Simulation summary

We ran LAK on r2SCAN geometries on an O atom (bonded to 2 In, 1 Ga and 1 Zn; 2.61 Å from the defect) at an O vacancy holding one H (charge +1; as H on metal; the missing O was bonded to 1 In, 2 Ga and 1 Zn; nearest metals Ga at 1.9 Å, Zn at 2.1 Å, In at 2.3 Å, Ga at 2.5 Å and Ga at 2.9 Å) in InGaZnO<sub>4</sub> in the amorphous phase (remark: such values missed their lab check; a learned potential made the glass) and found that its C_Q(¹⁷O) is 5.41 MHz.
When an O atom (neighbours Ga at 1.86 Å (which has 4 O), Ga at 1.96 Å (4 O), In at 2.27 Å (5 O), In at 2.57 Å (6 O); 2.08 Å from the defect) at an O vacancy (charge 0; the missing O was bonded to 1 In, 2 Ga and 1 Zn; nearest metals In at 1.7 Å, Ga at 2.0 Å, Zn at 2.1 Å, Ga at 2.2 Å and In at 3.7 Å) in amorphous oxide with a metal composition of In:Ga:Zn = 3:1:2 is calculated with r²SCAN (remark: such values missed their lab check; a learned potential made the glass; it may ionize in a larger cell), the C_Q(¹⁷O) is 5.09 MHz and the η (EFG) is 0.15.